{"formula": "N2TaTi", "sg": "P-6m2, No. 187", "xc": "HSE06+D3(BJ)", "net magnetization [μB/atom]": 0.24}